{"compound": "Ba1 Nb1 O3", "space_group": "P6₃/mmc", "system": "Cs atom occupying a Ba lattice site (site 1 of 2), substituted fraction x = 1/6", "method": "DFT (LDA)", "substitution energy [eV]": 1.98}
{"compound": "ordered Sn₀.₁₈₇₅Si₀.₃₁₂₅Ge₀.₅", "space_group": "Pmm2", "system": "vanadium atom occupying a Si lattice site (site 3 of 4), substituted fraction x = 1/10", "method": "DFT-PBE", "remark": "doubtful", "substitution energy [eV]": 1.68}
{"compound": "PbNbO3", "space_group": "Pm-3m", "system": "Ga substituting for Pb, 1 in 8", "method": "DFT-r2SCAN", "remark": "doubtful", "substitution energy [eV]": -0.46}
{"compound": "Cd3 Se2 Te1", "space_group": "P3̄m1", "system": "Br atom occupying a Te lattice site, substituted fraction x = 1/4", "method": "DFT-PBE", "substitution energy [eV]": -1.29}
{"compound": "fluorite-type CoSi2", "space_group": "Fm-3m", "system": "Al substituting for Si, 1 in 16", "method": "optB88-vdW", "remark": "doubtful: it includes the strain energy of another functional's geometry", "substitution energy [eV]": -0.18}
{"compound": "Nb1 Sn1 Te4", "space_group": "P2/m", "system": "Bi atom occupying a Sn lattice site, substituted fraction x = 1/4", "method": "MACE-MPA-0 (machine-learned potential)", "remark": "doubtful: it includes the strain energy of another functional's geometry", "substitution energy [eV]": 0.08}
{"compound": "Al1 As2 In2 Sb1", "space_group": "P3m1", "system": "Si atom occupying an Al lattice site, substituted fraction x = 1/4", "method": "DFT-r2SCAN", "substitution energy [eV]": 1.86}
{"compound": "MoReS3Se", "space_group": "P3m1", "system": "As substituting for Se, 1 in 4", "method": "PBE+D3(BJ)", "remark": "doubtful: the cells may differ in a second way, such as a distortion that only some of them made, so their differences needn't come from the stated change", "substitution energy [eV]": -0.37}